Ag2FeS4Si (No. 7), spins parallel by DFT-r2SCAN → net magnetic moment μ 0.5 Bohr magnetons per atom